Task: estimate the ωB97X-D3(BJ) result for the TaF$_{5}$ + SiCl(CH$_{3}$)$_{3}$ → TaClF$_{4}$ + SiF(CH$_{3}$)$_{3}$ TS (ligand exchange, gas phase) (singlet path).
Answer: incipient Si–F bond distance 1.98 angstrom and Mayer bond order (MBO) of the Si–F bond being formed 0.41

Task: estimate the ωB97X-D3(BJ) result for the reactant complex of the gas-phase ligand exchange SiF4 + Si(CH3)3(N(CH3)2) → SiF3N(CH3)2 + SiF(CH3)3 (singlet).
Answer: silicon–fluorine distance for the bond that the reaction cleaves 1.61 angstrom, Mayer bond order for the silicon–fluorine bond that undergoes cleavage in the reaction 1.03, silicon–nitrogen distance for the bond that the reaction cleaves 1.84 angstrom, Mayer bond order for the silicon–nitrogen bond that undergoes cleavage in the reaction 0.81, Si–N separation for the bond created by the reaction 2.08 angstrom and MBO of the Si–N bond that forms in the reaction 0.62